Calculated properties

Crystal	Case	Theory	Remark	Result
(1̄11) facet of monoclinic HfO₂ bearing 2.3 terminal and 2.3 bridging hydroxyl (OH) groups per square nanometer	tetrakis(ethylmethylamido)hafnium adsorbed, 1.31 nm² supercell, gas pressure 10 Pa	transition-state theory on optB88-vdW//r²SCAN+rVV10	not checked against measurements	log10 of the equilibrium fractional coverage by the intact molecule, ignoring reactions (250 °C) -1.3
clean TiN(100) surface	MoCl5 adsorbed on a full inhibitor layer of diethyl sulfide (bound by Et2S → C2H5S* + C2H5*; 2.2 per nm²), 1.78 nm² supercell, gas pressure 10 Pa	transition-state theory on rev-vdW-DF2//r²SCAN+rVV10	not checked against measurements; with estimated vibrations	log10 of the equilibrium fractional coverage by the intact molecule, ignoring reactions (400 °C) 0.0